Q: What does DFT-r2SCAN give for phosphorus at the selenium position (next to 4 Cd) in BeCd4Se5 (No. 82) (1 out of 15)?
A: The lattice parameter a is 9.329 Å, the c lattice constant is 5.929 Å, the ⟨d_NN⟩ (dopant site, 4-fold coordination) is 2.501 Å and the relative variation of the volume per atom is -0.674 %.

Task: estimate the r2SCAN+D3(BJ) result for LuSBr (No. 59).
Answer: lattice parameter a 3.931 Å, cell length b 5.257 Å and c lattice constant 8.038 Å

Task: estimate the DFT-r2SCAN result for zinc at the aluminum position (site 5 of 5) in Ni2Al9 (No. 14) (1 out of 36).
Answer: lattice parameter a 6.157 Å, cell length b 6.233 Å, c lattice constant 8.561 Å, ⟨d_NN⟩ (dopant site, 2-fold coordination) 2.519 Å and relative variation of the volume per atom -0.079 %

Task: estimate the DFT-r2SCAN result for silicon at the arsenic position (next to 4 Al) in ordered Ga0.5Al1.5NAs (No. 156) (1 out of 8).
Answer: lattice parameter a 3.528 Å, c lattice constant 11.98 Å, ⟨d_NN⟩ (dopant site, 4-fold coordination) 2.372 Å and relative variation of the volume per atom -0.570 %

Task: estimate the DFT-PBEsol result for Cs3Bi2Cl9 (No. 150).
Answer: lattice parameter a 7.615 Å, c lattice constant 9.414 Å, calculated density 3.989 g/cm3, average nearest-neighbour interatomic distance 2.868 Å and minimum nearest-neighbour distance 2.583 Å
Experimentally, Cs3Bi2Cl9 (Pnma) has a density of 3.848 g/cm³ (298 K).

Q: What does DFT-HSE06 give for sulfur at the oxygen position in calcite CaCO3 (No. 167) (1 out of 24)?
A: The lattice parameter a is 5.049 Å, the c lattice constant is 17.43 Å, the mean dopant–nearest-neighbour distance is 1.718 Å and the relative variation of the volume per atom is 3.368 %.

Task: estimate the DFT-r2SCAN result for mercury at the indium position (site 3 of 3) in ordered In0.75Al0.25As0.5Sb0.5 (No. 6) (1 out of 12).
Answer: lattice parameter a 7.650 Å, cell length b 4.383 Å, c lattice constant 7.654 Å, ⟨d_NN⟩ (dopant site, 4-fold coordination) 2.709 Å and relative variation of the volume per atom -0.385 %

Task: estimate the r2SCAN+rVV10 result for Ta substituting for Mo in W3MoSe4Te4 (P-6m2) (1 in 4).
Answer: lattice parameter a 3.432 Å, c lattice constant 27.21 Å, ⟨d_NN⟩ (dopant site, 6-fold coordination) 2.577 Å and relative variation of the volume per atom 0.222 %